Calculated properties

With DFT (r2SCAN), we obtain for Y2RuNi (space group P4/mmm) a lattice constant a of 3.400 Å and a lattice constant c of 6.696 Å.